Formula; Symmetry; Theory; Result
tetragonal Pd5ZnS; P4/mmm; r2SCAN with the coupling to phonons; Sommerfeld coefficient γ (r2SCAN, SOC-corrected where applicable) 7.10 mJ/(mol K²)
ZrPd2Cu; Pmmn; DFT-r2SCAN; enthalpy of formation -0.61 eV atom⁻¹
tetragonal Ta5Se2; I4/mmm; the Boltzmann equation for a metal (r2SCAN, scaled by Ziman's formula, with PBEsol's spin-orbit correction); r2SCAN Ziman electron-phonon resistivity at 77 K, SOC-corrected where applicable 12.26 uOhm cm
trigonal KAlMo2O8; P-3m1; r2SCAN with independent particles and HSE06's gap, at long wavelengths; "long-wavelength birefringence in the independent-particle approximation 0.036; long-wavelength refractive index (IPA) 1.82"